PBEsol gives Si-site Ga (Ga$_\text{Si}$) (site 5 of 5) in trigonal HfCo$_2$NiSi$_5$ (P3m1) (1 out of 20) a density of states within about 0.4 eV of the Fermi energy of 0.400 states/eV per atom. PBEsol gives monoclinic CuHgInTe$_3$ (Cm) a frequency of the lowest Γ-point optical mode (negative values denote imaginary frequencies) of 29.29 cm^-1. r2SCAN gives tetragonal MgAg$_2$GeO$_4$ (I$\bar{4}$) a frequency of the lowest Γ-point optical mode (negative values denote imaginary frequencies) of 44.64 cm^-1. MACE-MPA-0 (machine-learned potential) predicts that Mg7Zn2Al2 (C2/m) has a G$_{VRH}$ of 16.13 GPa, a VRH Young's modulus of 43.23 GPa, a Poisson's ratio ν$_H$ in the Hill approximation of 0.340, an isotropic aggregate V$_P$ of 5.000 km/s, a polycrystalline transverse sound velocity of 2.461 km/s and a Debye temperature from elastic constants of 302.5 K. MACE-MPA-0 (machine-learned potential) gives the (010) surface plane of orthorhombic CoNiSi$_2$ (Pmc2$_1$) (11.5-Å-thick slab) a specific surface energy of 2.96 J/m2. r2SCAN+D3(BJ) predicts that Ti-site Cu (Cu$_\text{Ti}$) in trigonal TiS$_2$ (P$\bar{3}$m1) (1 out of 9) has an energy of substitution of 5.71 eV. PET-MAD-S 1.6 (machine-learned potential) gives the (100) surface plane of monoclinic Ca$_2$Pd$_3$Sb$_2$ (C2/m) (14.9-Å-thick slab) a specific surface energy of 0.78 J/m2. r2SCAN gives Ge-site Pb (Pb$_\text{Ge}$) (site 1 of 3) in trigonal HfCo$_6$Ge$_4$Si$_2$ (P312) (1 out of 12) a cell parameter a of 4.991 Å, a lattice parameter c of 7.664 Å, an average distance from the dopant site to its 6 nearest neighbors of 2.519 Å and a change in average atomic volume of 2.271 %. HSE06 predicts that the (001) surface plane of orthorhombic LaAgZn$_2$ (Pnma) (10.2-Å-thick slab) has a vacuum work function of 2.64 eV. HSE06 gives monoclinic SnGe$_3$Si$_2$N$_8$ (C2/m) a calculated largest energy gap near the Fermi level of 3.087 eV and a calculated HOMO-LUMO gap of 3.087 eV. r2SCAN-L predicts that MoWIr4Al2 (P4/mmm) has a calculated E$_{gap}$ of 0.00 eV. r2SCAN+D3(BJ) gives the (0001) surface plane of hexagonal Sn (P6$_3$/mmc) (H-passivated thin film, t = 22.7 Å) (remark: doubtful) a vacuum work function of 4.48 eV. r2SCAN gives a (100) slab of NbFe$_4$B$_2$ (~8 Å thick, indexed on the ordered crystal's axes) (remark: doubtful) a vacuum work function of 4.55 eV. r2SCAN predicts that Nb-site As (As$_\text{Nb}$) in cubic Nb$_3$Te (Pm$\bar{3}$n) (with 8.33% arsenic) has an average distance from the dopant site to its 14 nearest neighbors of 3.188 Å and a change in average atomic volume of 2.300 %. PBEsol gives the (11$\bar{2}$0) surface plane of rhombohedral CoCu$_6$Al (R$\bar{3}$m) (8.0-Å-thick slab) a net magnetization of 0.20 μB per atom. SOGGA11 gives a neutral Pt monovacancy (V$_\text{Pt}$) (site 2 of 4) in monoclinic Sr$_3$Pt$_8$Zn (Cm) (36 atoms/cell) a density of states within about 0.4 eV of the Fermi energy of 0.511 states/eV per atom. r2SCAN gives O-site N (N$_\text{O}$) (site 1 of 4) in orthorhombic ordered Mg$_{0.25}$Zn$_{0.75}$O (Pmc2$_1$) (with 12.5% nitrogen) (remark: doubtful) a largest single-site spin moment (m$_{max}$) of 0.537 μ_B. HSE06 gives the (10-10) surface of Y3Rh2Au3 (P-62m) (6.2 Å film) a density of states within about 0.2 eV of the Fermi energy of 0.415 states/eV per atom. vdW-DF3-opt2 gives the (010) surface plane of monoclinic Ca$_3$Ir$_2$Ge$_4$ (C2/m) (6.4-Å-thick slab) a density of states within about 0.2 eV of the Fermi energy of 0.419 states/eV per atom. HSE06 gives the (001) surface of Y2NiF8 (C2/m) (8.6 Å film) a net magnetization of 0.18 μB per atom. HSE06 gives the (010) surface plane of monoclinic PdNiSn$_4$ (P2$_1$/c) (13.9-Å-thick slab) a vacuum work function of 4.18 eV. HSE06 gives monoclinic La$_3$AuAl$_3$ (C2/m) a density of states within about 0.4 eV of the Fermi energy of 0.499 states/eV per atom. TM gives Sn-site In (In$_\text{Sn}$) in tetragonal MgAg$_2$Sn (P4/mmm) (1 out of 8) a density of states within about 0.4 eV of the Fermi energy of 0.294 states/eV per atom. r2SCAN+SOC gives B-site Ga (Ga$_\text{B}$) in CrB-type NbB (1 out of 14) (remark: doubtful: it includes the strain energy of another functional's geometry) an energy of substitution of 2.38 eV. PBEsol predicts that Ti substituting for Mg in antifluorite Mg2Ge (Fm-3m) (1 in 32) (remark: doubtful: the moment doesn't fit the electron count, so bands are partly filled on this k-mesh) has a cell spin magnetic moment of 1.25 μ_B and a largest single-site spin moment (m$_{max}$) of 0.703 μ_B. r2SCAN+D3(BJ) gives an isolated sheet of monoclinic Sb$_6$S$_4$Te$_5$ (C2/m) (1-layer) an electron affinity χ of 4.62 eV. PBEsol gives the (101) surface plane of tetragonal Co$_5$BSi$_2$ (I4/mcm) (9.6-Å-thick slab) a specific surface energy of 2.33 J/m2. LDA predicts that Ni substituting for Au in Au (Im-3m) (6.25% Ni) has a density of states within about 0.4 eV of the Fermi energy of 0.422 states/eV per atom. PBEsol+DMFT gives the (100) surface of Hf4TiC5 (I4/m) (3.6 Å film) a calculated E$_{gap}$ of 0.00 eV. PBEsol predicts that tetragonal Cs$_2$KRbHg$_2$Te$_2$ (P4$_2$22) has a mean atomic volume of 39.6 Å³/atom. PBEsol predicts that Mg-site Pb (Pb$_\text{Mg}$) in rhombohedral Mg$_2$Fe$_3$Sn (R$\bar{3}$m) (1 out of 8) (remark: doubtful) has a cell spin magnetic moment of 23.96 μ_B. optB88-vdW gives the (11-20) surface of CaIn2Ge2 (P-3m1) (6.6 Å film) a vacuum work function of 4.28 eV.